First-principles data

| Formula | Symmetry | System | Theory | Remark | Result |
|---|---|---|---|---|---|
| bare MgO(100) | - | ordered monolayer of the thiol C8H18S (R-SH → RS* + H*, R = octyl, H* on a surface anion), 3.25 molecules per nm², 2 per cell | rev-vdW-DF2 | this kind of calculation missed its lab check; such changes were mostly too negative; protons moved, so the layer isn't quite the equation's product | work function change upon coating (vacuum level shift, no band bending) 0.86 eV |
| [Cd(C2H8N2)2(H2O)2]²⁺(aq) | - | distorted octahedral, singlet, ligand bound by 4 amine N; ligand, in any protonation state: ethylenediamine | ωB97M-V/SMD//B3LYP-D4 with no outer waters | - | highest occupied MO energy -9.761 eV; orbital energy of the possibly diffuse LUMO 0.652 eV; Gibbs energy of solvation in a continuum solvent -761.8 kJ mol⁻¹; dipole moment about the center of mass 2.75 D |
| near-interfacial V_O defect with one N atom added, a-HfO2 on a-Al2O3 | - | z = 0.1 Å into amorphous Al2O3, with z = 0 at interface 1 | TASK | one site in one model; the glass itself may hold the carrier; the defect moves or rebonds away from this site; includes a wider rearrangement of the stack; an unsure charge correction; its depth differs with its charge; the same calculation in HSE06 missed its lab check | +4/+2 trap level above the valence band edge of amorphous HfO2 0.58 eV |
| gas-phase ligand exchange Ta((CH3)3CN)(N(CH3)2)3 + SiH2Cl2 → Ta((CH3)3CN)(N(CH3)2)2Cl + SiH2ClN(CH3)2 | - | - | transition-state theory with Eckart tunneling on PW6B95-D3(BJ)//ωB97X-D3(BJ) | not checked against measurements; overstated, as the saddle lies below the reactants | log10 of the high-pressure-limit rate constant (cm³ molecule⁻¹ s⁻¹) at 100 °C -15.8; log10 of the high-pressure-limit rate constant (cm³ molecule⁻¹ s⁻¹) at 200 °C -16.0; log10 of the high-pressure-limit rate constant (cm³ molecule⁻¹ s⁻¹) at 300 °C -16.0; log10 of the high-pressure-limit rate constant (cm³ molecule⁻¹ s⁻¹) at 400 °C -16.1 |
| NO on the (101) face of Al/Cu-terminated θ-CuAl2 | - | - | optB88-vdW//rev-vdW-DF2 | the same calculation in rev-vdW-DF2 missed its lab check on binding energies | harmonic Gibbs free energy of adsorption at 10 Pa and 200 °C -1.99 eV; harmonic Gibbs free energy of adsorption at 10 Pa and 300 °C -1.73 eV; harmonic Gibbs free energy of adsorption at 10 Pa and 400 °C -1.47 eV |
| aqueous cleavage of the Ga-O bond of Ga(OH)2(H2O)-OZn(OH)(H2O)2 (a cluster model of an oxide of In, Ga, Zn or Sn, such as IGZO or ITO) by oxalic acid | - | 3 additional explicit waters, etchant concentration 1 mol/L, via initial coordination of the entering group to the metal | PBE0-D3(BJ)/SMD//B3LYP-D4 | this method missed its lab check; the metal has fewer neighbors than in many solids, so may react far more easily than its film; the metal may hold too few waters; ωB97M-V's barriers on metals are below measured ones; forms with a further bridge, which can be much lower, were left out | overall free-energy barrier ΔG‡ (25 °C, largest climb from the reactants or any earlier minimum) 58.3 kJ mol⁻¹; log10 of the per-bond transition state theory rate in s⁻¹ at 25 °C in 1 M etchant 2.6 |
| 4H-carborundum | - | (F_i + As_Si) complex, 4H phase, q = 0, Si lattice site with 4 Si–C distances of 1.88–1.89 Å | r²SCAN | - | 2-atom average of the C net atomic charge (Bader) at 1.7 Å from the defect center -2.17 e; 2-atom average of the Si net atomic charge (Bader) at 2.2 Å from the defect center 2.76 e; Q_C (Bader, single atom at r = 2.5 Å from the defect centre) -2.69 e; 2-atom average of the Si net atomic charge (Bader) at 2.6 Å from the defect center 2.71 e; Q_C (Bader, single atom at r = 2.7 Å from the defect centre) -2.25 e; Q_C (Bader, single atom at r = 2.8 Å from the defect centre) -2.67 e |
| Ge(100)-(2×1), with one SH and one H on each dimer, and every SH on the same side of the row | - | Hf atom (in C6H18HfN3; bonded to 3 N, and to S of the surface) of the adsorbed product of the step S-H* + Hf(NMe2)4 → S-Hf(NMe2)3* + HNMe2, coverage 0.78 per nm² | HSE06 ΔSCF on r2SCAN+rVV10 geometries | not checked against measurements; the product may have lower forms; less sure for a transition metal in a compound | Hf 4f7/2 chemical shift ΔEB relative to Hf with 4 N nearest neighbours in Hf(NMe2)4 vapour -0.01 eV |
| IrSi (iridium monosilicide) | Pnma, orthorhombic | He at a vacancy trap on the Si sublattice, He coordinated by 6 Ir and 2 Si, vacancy formation energy included, He referenced to He gas and removed Si to elemental Si | r2SCAN+rVV10 on rescaled r2SCAN geometries | not checked against measurements | E_sol (no ZPE) 5.16 eV; E_sol incl. r2SCAN ZPE 5.23 eV |
| bare hex-La2O3(0001) | - | ordered monolayer of the amine C8H19N (R-NH2 → RNH2*, R = octyl) | rev-vdW-DF2 | not checked against measurements; a small difference, which magnifies errors | ΔE per added molecule (2.99 → 3.74 molecules/nm², ΔE < 0 favorable) -1.4 eV; ΔE per added molecule (3.74 → 4.99 molecules/nm², ΔE < 0 favorable) -0.2 eV |
| single selenium atom on a suspended graphene membrane with one six-membered ring removed and the 6 pore-rim atoms replaced by oxygen | - | at the top of the permeation barrier | r2SCAN+rVV10 | - | total magnetic moment μ_tot (spin contribution) 2 μB |
| Sn(NMe2)4 adsorbed on fluorinated bixbyite In2O3(111), with 3.4 bridging F per nm² | - | non-dissociative adsorption, θ = 0.56 nm⁻² | rev-vdW-DF2//r2SCAN+rVV10 | not checked against measurements; a bond of the surface opens | electronic adsorption energy ΔE_ads, exothermic negative -2.30 eV |
| the gas-phase protolysis W(OH)3Br2 + H2O → W(OH)4Br + HBr | - | - | ωB97X-D3(BJ) | - | W–Br bond distance (reacting bond, first reactant) 2.56 angstrom; Mayer bond order in reactant 1 of the W–Br bond involved in the reaction 0.79; first reactant's Hirshfeld charge on tungsten 0.69 e; length of the reacting H–O bond in the second reactant 0.96 angstrom; Mayer bond order of the reacting H-O bond in the second reactant 1.00 |
| *H2O2 → *OOH + *H on Mo(110) predosed with oxygen to 10.7 atoms nm⁻² | - | in-plane cell area 1.12 nm² | harmonic transition-state theory on optB88-vdW//rev-vdW-DF2 | the same calculation in rev-vdW-DF2 missed its lab check on clean surfaces' barriers; an adsorbed state may be short-lived; the layer has a lower arrangement that the search missed; only an estimate, as no saddle converged | 200 °C forward rate constant, log10(k/s⁻¹) 3.7; 300 °C forward rate constant, log10(k/s⁻¹) 5.3; 400 °C forward rate constant, log10(k/s⁻¹) 6.3 |
| the reaction CH2CNHCH2* → CH2CNHCH* + H* on Ni(111) | - | - | RPBE//rev-vdW-DF2 | not checked against measurements | reaction energy with each species adsorbed separately 0.01 eV |
| hydroxylated monoclinic HfO2(-111), with 2.3 terminal OH, 2.3 bridging OH and 2.3 H2O per nm² | - | Hf atom (in C12H33HfN4; bonded to 4 N, and to 2 O of the surface) of reacted Hf(NEtMe)4 (turned into C12H33HfN4 (with H from the slab, on Hf and O)), coverage 0.76 per nm² | PBEsol ΔSCF on r2SCAN+rVV10 geometries | its lab check passed, but had no case like this; its calibration, in a metal, may not carry over; other products may be lower; less sure for a transition metal in a compound | Hf 4f7/2 binding energy (referenced to the vacuum level of the adsorbate-free surface, calibrated to one measured line) 20.35 eV |
| Ni(CH2CHCH2)* + H* → Ni* + CH3CHCH2* on Ni2Al3 (10-11), Al-terminated surface | - | - | harmonic transition-state theory on RPBE//rev-vdW-DF2 | the surface itself rearranges; the saddle is only one stage's, and another may be higher; a lower minimum than the products' lies just after the saddle; DFT didn't follow the whole path | log10(k_rev/s⁻¹) at 300 °C, per site at unit coverages 1.4 |
| ordered Hf0.5Zr0.5O2 | Pc, monoclinic | (N_O + N_O) complex, polar orthorhombic phase, Hf and Zr in alternate (001) planes, charge +1, spin 1/2, on the O site with 1 Hf and 2 Zr at a mean 2.11 Å and the O site with 1 Hf and 2 Zr at a mean 2.11 Å, about C1 symmetry, nucleus: Hf with 6 O at 2.05 to 2.23 Å and 2 N at 2.16 to 2.90 Å, 2.16 Å from the atom with the most spin | r2SCAN on HSE06 geometries | the isotropic part lacks core polarization | isotropic component of the ¹⁷⁷Hf hyperfine tensor -7.93 MHz; axial part (A∥ − A_iso)/2 of the ¹⁷⁷Hf hyperfine tensor 0.61 MHz |
| initially unpassivated iridium (100) surface with chlorine adsorbed to an areal density of 6.8 atoms/nm² | - | reaction Cl(g) → Cl(surface), surface area of 1.18 nm² per cell | rev-vdW-DF2//r2SCAN+rVV10 | r2SCAN+rVV10 missed its lab check | average reaction energy from zero to this coverage -3.45 eV |
| CuAu-ordered Ga0.5Al0.5As | P-4m2, tetragonal | Sn_Ga, ordered alloy | DD-RSH-CAM | not converged with the cell's size; a lower state may be missing; a charge may not be stable; this method missed its lab check | donor ionization energy (0/+1) 0.10 eV; transition level ε(−1/0) measured down from the CBM 0.01 eV |
| the reaction Al(C2H5)3* → Al(C2H5)2* + C2H5* on Al-terminated Al3Ta(110) precovered with 7.2 Cl per nm² | - | 1.4 nm² cell | rev-vdW-DF2 | this method missed its lab check on clean surfaces' barriers; the barrier may be far too high, as the path may not begin at the reactant's lowest pose; the surface itself rearranges; counts from the reactant's rearranged layer; the top may be too high, as its layer is in a higher form than the reactant's; may include a further rebuilding of the surface; it binds differently on the clean surface; the clean surface's value is doubtful | transition-state energy relative to that on the clean surface, both referenced to the gas phase 1.15 eV |
| product complex of the gas-phase ligand exchange MoO2(acac)2 + BCl3 → MoO2(acac)Cl + BCl2OC(CH3)(CHC(CH3)(O)) | - | singlet; acac: acetylacetonate | ωB97X-D3(BJ) | - | ΔS(298 K, 1 bar) relative to separated reactants -187.2 J/(mol K); Hirshfeld charge of the first reactant fragment 0.45 e |
| Si3H8 on CH3-covered C54 TiSi2(111) (Si-terminated, initially 10.3 CH3/nm²) | - | in-plane cell area 1.36 nm² | RPBE//rev-vdW-DF2 | the same calculation in rev-vdW-DF2 missed its lab check on clean surfaces; the surface itself rearranges; it may split as it lands; the layer has a lower arrangement that the search missed; may include a further rebuilding of the surface | adsorbate binding energy (negative = attractive) 0.25 eV |
| otherwise clean Si0.5Ge0.5(001)-2×1, strained to the lattice of Si (−2.0%) | - | reaction SbH* → Sb* + H* (decomposition of an adsorbed fragment; the group's H moves to a surface Ge atom that is bonded to its site) bridging neighbouring atoms of two dimers in one row (Si and Si), 2.36 nm² cell | r2SCAN+rVV10 | one random arrangement of the alloy; the reference surface relaxed to a lower form | d(H–Ge) at the TS (bond formed) 1.86 angstrom; transition-state interatomic distance of the Sb–H bond broken in the reaction 1.98 angstrom; lower bound on the imaginary frequency of the transition state 261 1/cm |